With harmonic transition-state theory on optB88-vdW//rev-vdW-DF2, we obtain for the reaction Rh(EtCp)* + O* → Rh(cyclo[C(CHCH3)CHCHCHCH])* + OH* on Rh(100) (remark: the same calculation in rev-vdW-DF2 missed its lab check on barriers; an adsorbate's ring lies on the surface, and has nearly left its metal; the barrier may be too low, as DFT didn't follow the whole path) a log10(k_rev/s⁻¹) at 300 °C, per site at unit coverages of 1.2.

With harmonic transition-state theory on rev-vdW-DF2, we obtain for the surface reaction WCl5(ads) + AlH3Cl(ads) → WHCl5(ads) + AlH2Cl(ads) on W(110) (remark: this method missed its lab check on barriers; a pose with a barely broken bond is lower; the path's real top is probably higher; only an estimate, as no saddle converged) a log10(k_rev/s⁻¹) at 300 °C, per site at unit coverages of 13.1.

Calculations on the reaction Al(CH3)3I* → Al(CH3)3* + I* on Al-terminated D023-ZrAl3(110) with harmonic transition-state theory on rev-vdW-DF2 (remark: this method missed its lab check on barriers; only an estimate, as no saddle converged) yield a log10(k_rev/s⁻¹) at 300 °C, per site at unit coverages of 7.6.

Calculations on the dissociation of adsorbed SiH3SiH2SiH2 to adsorbed SiH2SiH2 and SiH3 on Si-terminated HfSi(210) (lattice constants b < c < a) with harmonic transition-state theory on optB88-vdW//rev-vdW-DF2 (remark: the same calculation in rev-vdW-DF2 missed its lab check on barriers; no saddle was found on the path) yield a log10(k_rev/s⁻¹) at 300 °C, per site at unit coverages of 7.1.

Calculations on the reaction Ru(EtCp)(dmpd)* + H* → Ru(EtCp)* + Hdmpd* on Ru(10-15) (Hdmpd: 2,4-dimethyl-1,3-pentadiene, dmpd: 2,4-dimethylpentadienyl) with harmonic transition-state theory on RPBE//rev-vdW-DF2 (remark: an adsorbate's ring lies on the surface, and has nearly left its metal; the barrier may be far too high, as the path may not begin at the reactant's lowest pose; only an estimate, as no saddle converged) yield a log10(k_rev/s⁻¹) at 300 °C, per site at unit coverages of -16.9.

Calculations on the SiH2Cl2* → SiH2Cl* + Cl* step on NiSi(111) with Ni/Si termination and a dmap precoverage of 1.9 nm⁻² (1.54 nm² cell, dmap: 1-dimethylamino-2-propoxide) with harmonic transition-state theory on rev-vdW-DF2 (remark: this method missed its lab check on clean surfaces' barriers; the layer has a lower arrangement that the search missed; the barrier may be too high, as the path starts above the reactants' lowest state; only an estimate, as no saddle converged) yield a log10(k_rev/s⁻¹) at 300 °C, per site at unit coverages of -3.7 and a log10 of the reactive sticking coefficient at 300 °C, neglecting site blocking by the layer of -5.7.

Calculations on SiH4* → SiH3* + H* on acac-precovered Mo(321) (1.8 acac/nm²) (1.67 nm² cell, acac: acetylacetonate) with harmonic transition-state theory on RPBE//rev-vdW-DF2 (remark: the layer has a lower arrangement that the search missed) yield a log10(k_rev/s⁻¹) at 300 °C, per site at unit coverages of -1.5 and a log10 of the reactive sticking coefficient at 300 °C, neglecting site blocking by the layer of 0.0.

Calculations on the TiSi2(131) surface step SiCl3I(ad) → SiCl2I(ad) + Cl(ad) (Strukturbericht C54, Si/Ti-terminated, cell edges a < b < c) with harmonic transition-state theory on r2SCAN+rVV10//rev-vdW-DF2 (remark: the same calculation in rev-vdW-DF2 missed its lab check on barriers; it probably has a faster way to split; further bonds break past the saddle) yield a log10(k_rev/s⁻¹) at 300 °C, per site at unit coverages of -2.5 and a common logarithm of the reaction probability per molecule striking the surface from the gas at 300 °C of 0.0.

Calculations on the reaction CO2* → CO* + O* on Ir(211) precovered with 7.3 CO per nm² (1.09 nm² cell) with harmonic transition-state theory on RPBE//rev-vdW-DF2 (remark: the layer rearranges into a higher form than its reference, and a lower one may exist; the layer has a lower arrangement that the search missed; the barrier may be too high, as the path starts above the reactants' lowest state; counts from the reactant's rearranged layer) yield a log10(k_rev/s⁻¹) at 300 °C, per site at unit coverages of -1.9.

Calculations on the reaction Hf(CH3)2Cp2* → Hf(CH3)2(Cp)* + (Cp)* on Hf/N-terminated HfN(100) with harmonic transition-state theory on RPBE//rev-vdW-DF2 (remark: the saddle is mainly another motion than the bond's breaking) yield a log10(k_rev/s⁻¹) at 300 °C, per site at unit coverages of -9.4 and a common logarithm of the reaction probability per molecule striking the surface from the gas at 300 °C of -21.5.

Calculations on AlH(CH3)2* → Al(CH3)2* + H* on Ta-precovered, Al-terminated Al3Ta(110) (17.9 Ta/nm²) (slab area 1.4 × 10⁻¹⁴ cm² per cell) with harmonic transition-state theory on rev-vdW-DF2 (remark: this method missed its lab check on clean surfaces' barriers) yield a log10(k_rev/s⁻¹) at 300 °C, per site at unit coverages of 6.9 and a common logarithm of the reaction probability per molecule striking the surface from the gas at 300 °C of 0.0.

With harmonic transition-state theory on r2SCAN+rVV10//rev-vdW-DF2, we obtain for Si3H8* → SiH3SiHSiH3* + H* on Co/Si-terminated CoSi(100) with 1.9 EtCp/nm² preadsorbed (slab area 1.56 × 10⁻¹⁴ cm² per cell) (remark: the same calculation in rev-vdW-DF2 missed its lab check on clean surfaces' barriers; the barrier may be too high, as the path starts above the reactants' lowest state; the slab's lower magnetic state isn't used) a log10(k_rev/s⁻¹) at 300 °C, per site at unit coverages of 4.0 and a log10 of the reactive sticking coefficient at 300 °C, neglecting site blocking by the layer of 0.0.

Calculations on TaNI4* + H* → TaNI3* + HI* on the N-terminated ε-TaN(10-11) surface with harmonic transition-state theory on optB88-vdW//rev-vdW-DF2 (remark: the same calculation in rev-vdW-DF2 missed its lab check on barriers; the path's real top is probably higher; only an estimate, as no saddle converged) yield a log10(k_rev/s⁻¹) at 300 °C, per site at unit coverages of 1.4.

Calculations on the reaction SiHCl3* → SiHCl2* + Cl* on Si-terminated IrSi(011) (axes b < a < c) precovered with 19.1 Ir per nm² (slab area 1.57 × 10⁻¹⁴ cm² per cell) with harmonic transition-state theory on optB88-vdW//rev-vdW-DF2 (remark: the same calculation in rev-vdW-DF2 missed its lab check on clean surfaces' barriers; an adsorbed state may be short-lived; the surface itself rearranges; the saddle is mainly another motion than the bond's breaking) yield a log10(k_rev/s⁻¹) at 300 °C, per site at unit coverages of -4.1.

With harmonic transition-state theory on r2SCAN+rVV10//rev-vdW-DF2, we obtain for the loss of one I atom from adsorbed SiCl2I2 to the Si/Ti-terminated Ti5Si3(0001) surface, leaving SiCl2I* and I* (remark: the same calculation in rev-vdW-DF2 missed its lab check on barriers; run without spin, with rev-vdW-DF2's change with spin added; the program warned about an electronic state; it probably has a faster way to split; a reactant or product has no intact minimum) a log10(k_rev/s⁻¹) at 300 °C, per site at unit coverages of -10.1.

Calculations on the reaction SiH2Cl2* → SiH2Cl* + Cl* on Si-terminated Mo3Si(110) precovered with 8.9 Si per nm² (1.35 nm² cell) with harmonic transition-state theory on RPBE//rev-vdW-DF2 yield a log10(k_rev/s⁻¹) at 300 °C, per site at unit coverages of 1.7 and a common logarithm of the reaction probability per molecule striking the surface from the gas at 300 °C of -12.4.